Relaxed structures from a DFT study of Be on Si's site at the Frank partial of interstitial type in Si (Fd-3m)

They can include metastable forms and reference structures, such as a clean host or a free molecule. Learned potentials proposed many of the starting structures, and made any amorphous part.

The defect in the dipole's cell (BeSi623, charge -2), relaxed in r2SCAN:
624
Lattice="20.0514 -20.3168 -0.0005 20.2121 20.3168 -0.0013 0 0 15.3992" pbc="T T T"
Si 25.356 -12.389 0.018
Si 18.648 -9.758 0.017
Si 14.114 -9.163 0.002
Si 20.896 -9.006 0.037
Si 14.137 -6.771 0.041
Si 25.571 6.782 0.038
Si 18.799 9.021 0.036
Si 25.582 9.174 0
Si 21.048 9.77 0.015
Si 14.331 12.406 0.02
Si 25.372 -10.045 0.055
Si 27.656 -9.512 0.099
Si 27.653 -7.13 0.113
Si 20.929 -6.654 0.076
Si 29.915 -6.54 0.126
Si 23.206 -5.958 0.096
Si 16.37 -5.896 0.065
Si 23.274 -3.582 0.134
Si 16.388 -3.516 0.116
Si 11.801 -2.813 0.118
Si 18.667 -2.735 0.125
Si 21.05 2.747 0.122
Si 27.933 2.734 0.097
Si 23.331 3.523 0.11
Si 16.455 3.604 0.136
Si 23.336 5.905 0.061
Si 16.497 5.981 0.097
Si 9.776 6.565 0.129
Si 18.777 6.669 0.075
Si 12.041 7.146 0.116
Si 12.036 9.529 0.099
Si 14.321 10.061 0.056
Si 29.919 -4.143 0.18
Si 25.549 -2.834 0.154
Si 18.722 -0.363 0.188
Si 25.694 -0.412 0.247
Si 21 0.374 0.187
Si 14.168 2.896 0.165
Si 9.757 4.167 0.175
Si 14.177 0.474 0.278
Si 11.916 -0.294 0.424
Be 27.845 0.334 0.447
Si 8.298 -1.339 1.472
Si 31.355 1.342 1.492
Si 6.011 -1.135 1.597
Si 33.644 1.152 1.612
Si 35.824 -1.939 1.74
Si 33.711 -1.111 1.662
Si 5.951 1.126 1.654
Si 3.841 1.957 1.739
Si 37.801 1.979 1.735
Si 22.082 18.351 1.732
Si 19.738 -19.146 1.752
Si 17.553 -15.996 1.837
Si 6.386 -4.769 1.839
Si 8.504 -3.635 1.838
Si 31.169 3.647 1.821
Si 33.288 4.777 1.841
Si 22.128 16.009 1.834
Si 19.934 19.159 1.751
Si 24.115 -16.06 1.868
Si 19.749 -15.204 1.855
Si 13.075 -13.213 1.866
Si 26.441 -13.249 1.942
Si 19.751 -12.872 1.897
Si 15.257 -12.233 1.888
Si 21.985 -12.142 1.918
Si 15.271 -9.875 1.924
Si 10.807 -9.576 1.889
Si 17.499 -9.017 1.945
Si 10.857 -7.197 1.886
Si 33.321 -4.723 1.897
Si 35.617 -4.241 1.87
Si 6.36 4.742 1.896
Si 28.837 7.209 1.881
Si 22.197 9.028 1.942
Si 28.887 9.585 1.888
Si 24.425 9.887 1.921
Si 17.703 12.157 1.917
Si 24.431 12.244 1.884
Si 19.938 12.885 1.895
Si 26.615 13.222 1.864
Si 13.247 13.267 1.944
Si 19.933 15.217 1.853
Si 28.739 -10.435 2.027
Si 22.011 -9.806 1.958
Si 24.286 -9.176 1.982
Si 30.995 -7.486 2.035
Si 24.313 -6.812 2.015
Si 17.522 -6.655 1.986
Si 26.591 -6.183 2.039
Si 12.978 -6.032 1.969
Si 19.784 -5.878 2.003
Si 12.97 -3.595 2.033
Si 19.825 -3.513 2.044
Si 15.231 -2.735 2.047
Si 24.498 2.735 2.033
Si 19.892 3.526 2.042
Si 26.76 3.595 1.982
Si 19.92 5.891 2.002
Si 26.722 6.03 1.967
Si 13.108 6.21 2.044
Si 22.184 6.665 1.981
Si 15.389 6.829 2.018
Si 8.693 7.502 2.039
Si 15.409 9.193 1.983
Si 17.685 9.821 1.958
Si 10.954 10.451 2.027
Si 26.637 -3.775 2.062
Si 22.113 -2.78 2.056
Si 22.155 -0.404 2.116
Si 24.435 0.333 2.11
Si 17.577 0.422 2.119
Si 17.602 2.799 2.063
Si 10.792 3.158 2.134
Si 13.072 3.802 2.08
Si 28.911 -3.116 2.151
Si 15.309 -0.339 2.174
Si 28.809 -0.677 2.324
Si 10.877 0.719 2.424
Si 8.825 -0.068 3.334
Si 30.83 0.062 3.357
Si 5.032 -1.926 3.545
Si 32.527 -1.574 3.593
Si 2.877 -1.158 3.647
Si 7.151 1.597 3.575
Si 34.64 1.936 3.552
Si 20.753 -18.343 3.681
Si 36.833 -1.142 3.664
Si 2.84 1.156 3.663
Si 36.796 1.172 3.651
Si 18.92 18.357 3.68
Si 20.827 -16 3.775
Si 23.044 -15.261 3.796
Si 16.456 -15.23 3.768
Si 16.426 -12.908 3.808
Si 23.076 -12.947 3.84
Si 18.639 -12.099 3.826
Si 11.954 -10.236 3.815
Si 9.708 -6.542 3.801
Si 5.181 -4.216 3.754
Si 9.728 -4.152 3.787
Si 32.242 -3.864 3.822
Si 7.444 3.882 3.818
Si 29.958 4.158 3.777
Si 34.5 4.228 3.755
Si 29.985 6.55 3.797
Si 32.117 7.717 3.794
Si 27.741 10.247 3.813
Si 21.05 12.111 3.824
Si 27.785 12.611 3.794
Si 23.263 12.92 3.806
Si 16.612 12.962 3.84
Si 23.225 15.242 3.764
Si 16.639 15.277 3.796
Si 18.856 16.014 3.774
Si 25.356 -12.389 3.868
Si 25.373 -10.045 3.905
Si 18.648 -9.758 3.866
Si 27.657 -9.512 3.948
Si 14.114 -9.166 3.852
Si 20.897 -9.006 3.886
Si 14.135 -6.773 3.89
Si 20.927 -6.655 3.925
Si 23.206 -5.963 3.943
Si 16.37 -5.898 3.914
Si 27.891 2.808 3.943
Si 23.331 3.522 3.945
Si 23.334 5.904 3.909
Si 16.497 5.981 3.946
Si 18.777 6.669 3.924
Si 25.567 6.785 3.882
Si 18.799 9.02 3.886
Si 25.58 9.176 3.85
Si 12.036 9.529 3.949
Si 21.048 9.77 3.864
Si 14.321 10.06 3.906
Si 14.332 12.405 3.868
Si 27.655 -7.129 3.96
Si 29.922 -6.553 3.981
Si 29.931 -4.162 4.018
Si 23.256 -3.586 3.98
Si 16.388 -3.517 3.965
Si 25.543 -2.873 3.998
Si 11.8 -2.813 3.968
Si 18.667 -2.735 3.972
Si 18.719 -0.362 4.037
Si 20.996 0.374 4.027
Si 21.048 2.748 3.969
Si 14.168 2.895 4.014
Si 16.455 3.604 3.985
Si 9.757 4.167 4.024
Si 9.776 6.564 3.979
Si 12.041 7.146 3.966
Si 25.542 -0.449 4.092
Si 14.177 0.473 4.126
Si 27.821 0.283 4.234
Si 11.916 -0.295 4.273
Si 8.297 -1.339 5.322
Si 31.383 1.339 5.326
Si 6.01 -1.135 5.447
Si 33.733 -1.112 5.519
Si 5.95 1.126 5.505
Si 33.67 1.15 5.462
Si 19.74 -19.146 5.602
Si 35.842 -1.942 5.595
Si 3.839 1.956 5.59
Si 37.805 1.979 5.586
Si 22.082 18.351 5.582
Si 19.934 19.159 5.601
Si 24.115 -16.061 5.718
Si 17.554 -15.995 5.687
Si 19.75 -15.203 5.705
Si 13.075 -13.213 5.716
Si 19.751 -12.872 5.747
Si 15.258 -12.234 5.737
Si 10.807 -9.578 5.739
Si 10.856 -7.199 5.736
Si 6.385 -4.768 5.689
Si 33.326 -4.726 5.747
Si 35.622 -4.243 5.72
Si 8.504 -3.635 5.688
Si 31.181 3.639 5.681
Si 6.36 4.742 5.746
Si 33.298 4.777 5.691
Si 28.839 7.206 5.733
Si 28.886 9.585 5.737
Si 24.43 12.246 5.735
Si 19.938 12.885 5.745
Si 26.614 13.223 5.714
Si 19.934 15.217 5.703
Si 22.128 16.009 5.683
Si 26.441 -13.249 5.792
Si 21.986 -12.142 5.768
Si 15.271 -9.876 5.774
Si 22.011 -9.806 5.808
Si 24.286 -9.177 5.832
Si 17.499 -9.018 5.795
Si 17.521 -6.655 5.835
Si 12.977 -6.033 5.819
Si 26.719 6.037 5.812
Si 22.183 6.665 5.83
Si 22.196 9.028 5.792
Si 15.409 9.193 5.833
Si 17.685 9.82 5.808
Si 24.424 9.888 5.771
Si 17.703 12.156 5.767
Si 13.25 13.264 5.795
Si 28.739 -10.435 5.876
Si 30.999 -7.492 5.889
Si 24.311 -6.813 5.865
Si 26.591 -6.192 5.889
Si 19.783 -5.879 5.853
Si 26.628 -3.782 5.919
Si 12.969 -3.596 5.883
Si 19.82 -3.515 5.894
Si 22.109 -2.784 5.908
Si 15.23 -2.736 5.897
Si 24.475 2.745 5.886
Si 17.6 2.798 5.912
Si 19.891 3.527 5.889
Si 26.737 3.597 5.865
Si 13.072 3.801 5.93
Si 19.919 5.892 5.852
Si 13.108 6.209 5.894
Si 15.389 6.828 5.868
Si 8.693 7.501 5.888
Si 10.956 10.447 5.88
Si 28.907 -3.141 5.978
Si 22.137 -0.407 5.962
Si 15.306 -0.34 6.025
Si 24.408 0.347 5.998
Si 17.573 0.421 5.968
Si 10.792 3.158 5.984
Si 28.812 -0.7 6.265
Si 10.877 0.719 6.274
Si 8.825 -0.068 7.184
Si 30.856 0.084 7.2
Si 5.031 -1.925 7.395
Si 32.531 -1.58 7.438
Si 7.152 1.597 7.424
Si 34.645 1.938 7.409
Si 20.751 -18.343 7.534
Si 2.876 -1.158 7.498
Si 36.838 -1.142 7.521
Si 2.838 1.155 7.515
Si 36.8 1.172 7.503
Si 18.924 18.357 7.533
Si 20.827 -16 7.625
Si 23.044 -15.262 7.646
Si 16.459 -15.23 7.619
Si 5.181 -4.215 7.604
Si 9.728 -4.152 7.636
Si 29.965 4.158 7.633
Si 34.502 4.229 7.608
Si 29.984 6.55 7.65
Si 32.118 7.715 7.645
Si 27.785 12.611 7.643
Si 23.224 15.244 7.614
Si 16.642 15.275 7.648
Si 18.858 16.013 7.624
Si 16.426 -12.908 7.659
Si 23.076 -12.948 7.69
Si 25.356 -12.389 7.718
Si 18.639 -12.099 7.676
Si 11.953 -10.237 7.666
Si 18.648 -9.758 7.716
Si 14.113 -9.167 7.702
Si 20.896 -9.007 7.736
Si 14.135 -6.774 7.74
Si 9.708 -6.543 7.651
Si 32.244 -3.868 7.67
Si 7.443 3.882 7.668
Si 25.566 6.781 7.736
Si 18.798 9.021 7.736
Si 25.58 9.175 7.699
Si 21.047 9.77 7.714
Si 27.741 10.245 7.664
Si 21.049 12.111 7.674
Si 14.334 12.403 7.72
Si 23.262 12.922 7.655
Si 16.614 12.961 7.69
Si 25.373 -10.045 7.755
Si 27.657 -9.514 7.798
Si 27.654 -7.131 7.813
Si 20.925 -6.656 7.775
Si 29.918 -6.55 7.827
Si 23.204 -5.966 7.795
Si 16.369 -5.899 7.764
Si 23.249 -3.589 7.833
Si 16.386 -3.518 7.815
Si 11.8 -2.813 7.818
Si 18.664 -2.737 7.823
Si 21.041 2.749 7.821
Si 27.89 2.821 7.813
Si 23.321 3.526 7.807
Si 16.455 3.604 7.835
Si 23.331 5.908 7.76
Si 16.496 5.981 7.796
Si 9.776 6.563 7.828
Si 18.776 6.669 7.774
Si 12.042 7.143 7.816
Si 12.038 9.524 7.799
Si 14.322 10.059 7.756
Si 29.931 -4.151 7.873
Si 25.537 -2.881 7.858
Si 18.715 -0.364 7.885
Si 20.992 0.376 7.881
Si 14.167 2.895 7.864
Si 9.757 4.166 7.874
Si 25.521 -0.458 7.964
Si 14.175 0.473 7.977
Si 11.915 -0.295 8.124
Si 27.783 0.301 8.122
Si 8.298 -1.339 9.171
Si 31.377 1.345 9.192
Si 6.011 -1.135 9.297
Si 33.665 1.15 9.313
Si 35.833 -1.941 9.445
Si 33.722 -1.112 9.373
Si 5.951 1.126 9.354
Si 3.841 1.956 9.439
Si 37.799 1.978 9.443
Si 22.082 18.351 9.434
Si 19.736 -19.146 9.455
Si 17.554 -15.996 9.539
Si 6.385 -4.768 9.538
Si 8.504 -3.635 9.538
Si 31.179 3.645 9.542
Si 33.298 4.778 9.543
Si 22.128 16.009 9.535
Si 19.934 19.159 9.456
Si 24.115 -16.06 9.568
Si 19.749 -15.204 9.555
Si 13.075 -13.212 9.568
Si 26.441 -13.25 9.642
Si 19.751 -12.872 9.597
Si 15.258 -12.234 9.588
Si 21.985 -12.143 9.618
Si 15.271 -9.876 9.624
Si 10.807 -9.578 9.59
Si 17.499 -9.018 9.645
Si 10.856 -7.198 9.586
Si 33.327 -4.726 9.599
Si 35.622 -4.243 9.569
Si 6.36 4.742 9.596
Si 28.839 7.205 9.587
Si 22.195 9.029 9.642
Si 28.886 9.585 9.588
Si 24.423 9.889 9.619
Si 17.703 12.156 9.619
Si 24.43 12.246 9.583
Si 19.938 12.885 9.596
Si 26.614 13.223 9.563
Si 13.249 13.264 9.644
Si 19.934 15.217 9.554
Si 28.74 -10.437 9.727
Si 22.01 -9.807 9.658
Si 24.285 -9.178 9.682
Si 30.998 -7.493 9.735
Si 24.309 -6.814 9.718
Si 17.52 -6.656 9.686
Si 26.589 -6.194 9.742
Si 12.977 -6.033 9.669
Si 19.782 -5.88 9.704
Si 12.97 -3.595 9.733
Si 19.818 -3.516 9.745
Si 15.23 -2.736 9.747
Si 24.471 2.747 9.743
Si 19.89 3.527 9.745
Si 26.733 3.601 9.736
Si 19.919 5.892 9.702
Si 26.717 6.039 9.667
Si 13.108 6.209 9.745
Si 22.182 6.666 9.683
Si 15.389 6.828 9.718
Si 8.693 7.5 9.738
Si 15.409 9.193 9.683
Si 17.685 9.82 9.659
Si 10.956 10.446 9.725
Si 26.625 -3.786 9.779
Si 28.905 -3.145 9.838
Si 22.106 -2.785 9.763
Si 22.127 -0.408 9.816
Si 17.575 0.421 9.82
Si 17.6 2.799 9.763
Si 10.792 3.158 9.834
Si 13.072 3.801 9.78
Si 15.308 -0.339 9.874
Si 24.393 0.349 9.867
Si 28.8 -0.704 10.13
Si 10.877 0.719 10.124
Si 8.825 -0.068 11.034
Si 30.84 0.086 11.061
Si 5.033 -1.926 11.244
Si 32.515 -1.577 11.291
Si 2.878 -1.158 11.348
Si 7.152 1.597 11.274
Si 34.624 1.933 11.271
Si 20.754 -18.343 11.382
Si 36.826 -1.142 11.374
Si 2.84 1.156 11.364
Si 36.784 1.172 11.357
Si 18.915 18.358 11.385
Si 20.827 -16 11.475
Si 23.044 -15.262 11.496
Si 16.456 -15.231 11.469
Si 16.425 -12.909 11.509
Si 23.076 -12.948 11.54
Si 18.638 -12.1 11.525
Si 11.954 -10.236 11.517
Si 9.708 -6.542 11.501
Si 5.181 -4.216 11.454
Si 9.729 -4.151 11.486
Si 32.241 -3.869 11.518
Si 7.444 3.882 11.518
Si 29.956 4.157 11.492
Si 34.499 4.227 11.462
Si 29.984 6.548 11.505
Si 32.116 7.716 11.496
Si 25.579 9.18 11.546
Si 27.741 10.248 11.513
Si 21.05 12.111 11.524
Si 27.785 12.612 11.492
Si 23.263 12.92 11.505
Si 16.612 12.963 11.541
Si 23.225 15.242 11.465
Si 16.638 15.277 11.5
Si 18.855 16.014 11.475
Si 25.356 -12.389 11.568
Si 25.372 -10.046 11.605
Si 18.648 -9.758 11.566
Si 27.657 -9.515 11.648
Si 14.113 -9.166 11.552
Si 20.896 -9.008 11.587
Si 14.135 -6.773 11.591
Si 20.925 -6.656 11.626
Si 23.203 -5.965 11.647
Si 16.369 -5.898 11.615
Si 23.333 5.907 11.611
Si 16.497 5.981 11.646
Si 18.777 6.669 11.625
Si 25.565 6.79 11.588
Si 18.799 9.02 11.586
Si 12.036 9.528 11.649
Si 21.048 9.77 11.565
Si 14.321 10.061 11.606
Si 14.332 12.405 11.571
Si 27.654 -7.134 11.665
Si 29.919 -6.555 11.671
Si 29.932 -4.164 11.73
Si 23.252 -3.589 11.687
Si 16.387 -3.517 11.665
Si 25.537 -2.878 11.717
Si 11.8 -2.813 11.668
Si 18.666 -2.736 11.676
Si 18.718 -0.363 11.737
Si 20.995 0.376 11.741
Si 21.046 2.749 11.673
Si 27.884 2.817 11.68
Si 14.168 2.896 11.714
Si 23.328 3.525 11.671
Si 16.455 3.604 11.686
Si 9.757 4.167 11.724
Si 9.776 6.564 11.679
Si 12.041 7.146 11.666
Si 25.513 -0.453 11.824
Si 14.177 0.474 11.827
Si 11.916 -0.294 11.973
Si 27.776 0.287 11.998
Si 8.298 -1.339 13.022
Si 6.011 -1.135 13.147
Si 31.33 1.338 13.069
Si 33.697 -1.111 13.234
Si 5.951 1.126 13.204
Si 33.625 1.151 13.174
Si 19.737 -19.146 13.302
Si 35.814 -1.937 13.298
Si 3.841 1.957 13.289
Si 37.801 1.978 13.288
Si 22.082 18.35 13.282
Si 19.935 19.159 13.302
Si 24.115 -16.06 13.418
Si 17.553 -15.996 13.388
Si 19.748 -15.204 13.405
Si 13.075 -13.212 13.419
Si 19.75 -12.872 13.447
Si 15.256 -12.233 13.437
Si 10.806 -9.575 13.44
Si 10.857 -7.197 13.435
Si 6.386 -4.769 13.388
Si 35.615 -4.24 13.42
Si 8.504 -3.635 13.388
Si 31.171 3.648 13.403
Si 6.36 4.742 13.446
Si 33.29 4.777 13.392
Si 28.836 7.21 13.438
Si 28.887 9.587 13.436
Si 24.431 12.244 13.434
Si 19.938 12.885 13.445
Si 26.615 13.222 13.414
Si 19.933 15.217 13.403
Si 22.128 16.009 13.384
Si 26.441 -13.249 13.492
Si 21.985 -12.143 13.467
Si 15.271 -9.875 13.474
Si 22.01 -9.807 13.508
Si 24.284 -9.177 13.532
Si 17.499 -9.017 13.495
Si 17.522 -6.655 13.536
Si 12.978 -6.032 13.519
Si 33.32 -4.722 13.452
Si 26.718 6.038 13.509
Si 22.184 6.666 13.534
Si 22.197 9.028 13.492
Si 15.409 9.193 13.533
Si 17.685 9.821 13.508
Si 24.425 9.887 13.471
Si 17.703 12.157 13.468
Si 13.246 13.268 13.494
Si 28.739 -10.435 13.577
Si 30.995 -7.486 13.588
Si 24.311 -6.814 13.568
Si 26.589 -6.19 13.589
Si 19.784 -5.878 13.555
Si 26.637 -3.783 13.633
Si 12.97 -3.595 13.583
Si 19.823 -3.514 13.596
Si 22.111 -2.782 13.617
Si 15.231 -2.735 13.597
Si 24.493 2.738 13.596
Si 17.601 2.799 13.613
Si 19.891 3.527 13.595
Si 26.754 3.612 13.615
Si 13.072 3.802 13.63
Si 19.92 5.891 13.553
Si 13.108 6.21 13.594
Si 15.389 6.829 13.568
Si 8.693 7.502 13.588
Si 10.954 10.451 13.578
Si 28.912 -3.121 13.675
Si 22.15 -0.405 13.668
Si 15.309 -0.339 13.724
Si 17.576 0.422 13.671
Si 10.792 3.158 13.684
Si 24.423 0.338 13.756
Si 28.687 -0.738 14.035
Si 10.877 0.719 13.974
Si 8.826 -0.068 14.883
Si 30.748 0.071 14.927
Si 5.033 -1.926 15.094
Si 32.473 -1.567 15.147
Si 7.152 1.597 15.124
Si 34.631 1.936 15.109
Si 20.753 -18.343 15.231
Si 2.877 -1.158 15.197
Si 36.831 -1.142 15.217
Si 2.84 1.155 15.213
Si 36.789 1.172 15.2
Si 18.918 18.357 15.23
Si 20.827 -16 15.325
Si 23.044 -15.261 15.346
Si 16.454 -15.231 15.318
Si 5.181 -4.216 15.304
Si 9.729 -4.151 15.336
Si 29.92 4.178 15.332
Si 34.497 4.228 15.309
Si 29.994 6.555 15.349
Si 32.117 7.724 15.344
Si 27.786 12.611 15.343
Si 23.225 15.242 15.314
Si 16.637 15.278 15.347
Si 18.855 16.014 15.323
Si 16.425 -12.908 15.358
Si 23.076 -12.947 15.389
Si 18.638 -12.099 15.375
Si 11.957 -10.232 15.365
Si 9.708 -6.542 15.351
Si 32.232 -3.862 15.372
Si 7.444 3.883 15.367
Si 27.742 10.246 15.363
Si 21.05 12.111 15.374
Si 23.263 12.92 15.355
Si 16.611 12.963 15.39
